Calculations on tetragonal Ge1 Nb1 Si3 W1 (space group #99) with DFT (PBEsol) yield a density of states N(E) averaged over approximately E_F ± 0.2 eV of 0.243 states/eV per atom, a shear modulus (VRH average) of 159.7 GPa, an E_Hill of 377.6 GPa, a c11 of 327.1 GPa, a c12 of 146.3 GPa and a c13 of 100.2 GPa.
With DFT (PBE), we obtain for B1 scandium antimonide a density of states N(E) averaged over approximately E_F ± 0.2 eV of 0.183 states/eV per atom, a ⟨v_F⟩ of 6.589 10⁵ m/s, a shear modulus (VRH average) of 35.86 GPa, an E_Hill of 91.09 GPa, a c11 of 151.3 GPa and a c12 of 23.48 GPa.
Calculations on tetragonal Hf1 Pd2 Si2 (space group #139) with DFT-LDA yield a density of states N(E) averaged over approximately E_F ± 0.2 eV of 0.485 states/eV per atom.
With r2SCAN meta-GGA, we obtain for fluorite-type titanium hydride ((001) biaxial strain, ε = -4.5%) a density of states N(E) averaged over approximately E_F ± 0.2 eV of 0.237 states/eV per atom, a ⟨v_F⟩ of 3.283 10⁵ m/s, a ħω_p (directional average) of 3.301 eV, an unscreened plasma energy in the basal plane of 3.462 eV, a Drude plasma energy ħω_p along the c axis of 2.951 eV and a bulk resistivity × MFP, directional mean of 18.41 10⁻¹⁶ Ω m².
Calculations on trigonal N3 V1 Zr2 (space group #164) with DFT (PBEsol) (remark: doubtful) yield a density of states N(E) averaged over approximately E_F ± 0.2 eV of 0.498 states/eV per atom, a shear modulus (VRH average) of 157.5 GPa, an E_Hill of 398.1 GPa, a c11 of 466.4 GPa, a c12 of 155.2 GPa and a c13 of 209.9 GPa.
Calculations on orthorhombic O3 Pb1 Sr2 (space group #71) with r2SCAN+rVV10 yield a density of states N(E) averaged over approximately E_F ± 0.2 eV of 0.133 states/eV per atom.
With r2SCAN meta-GGA, we obtain for FeSi-type PdGa a density of states N(E) averaged over approximately E_F ± 0.2 eV of 0.256 states/eV per atom.
With DFT (PBEsol), we obtain for Cu (space group Fm-3m) a density of states N(E) averaged over approximately E_F ± 0.2 eV of 0.299 states/eV per atom, a ⟨v_F⟩ of 10.85 10⁵ m/s, a ħω_p (directional average) of 9.075 eV and a bulk resistivity × MFP, directional mean of 6.516 10⁻¹⁶ Ω m². Experiment gives it a plasma energy of 9.3 eV (bulk, Drude parameter).
Calculations on orthorhombic vanadium monoboride (VB) (space group #63) (in the MoB lattice) with DFT-LDA yield a density of states N(E) averaged over approximately E_F ± 0.2 eV of 0.377 states/eV per atom and a ⟨v_F⟩ of 3.376 10⁵ m/s.
Calculations on monoclinic ordered Ta0.5Nb0.5Mo (space group #10) with r2SCAN meta-GGA yield a density of states N(E) averaged over approximately E_F ± 0.2 eV of 0.654 states/eV per atom, a ⟨v_F⟩ of 6.132 10⁵ m/s, a ħω_p (directional average) of 7.624 eV and a bulk resistivity × MFP, directional mean of 7.031 10⁻¹⁶ Ω m².
Calculations on rhombohedral Al1 C2 V1 (space group #166) (in the AlNbC2 lattice) with DFT (PBE) yield a density of states N(E) averaged over approximately E_F ± 0.2 eV of 0.305 states/eV per atom and a ⟨v_F⟩ of 4.368 10⁵ m/s.
With DFT (PBEsol), we obtain for trigonal Au1 Pd1 Sb1 Sn1 (space group #156) a density of states N(E) averaged over approximately E_F ± 0.2 eV of 0.399 states/eV per atom, a ⟨v_F⟩ of 8.652 10⁵ m/s, a shear modulus (VRH average) of 29.65 GPa, an E_Hill of 81.32 GPa, a c11 of 136.8 GPa and a c12 of 96.90 GPa.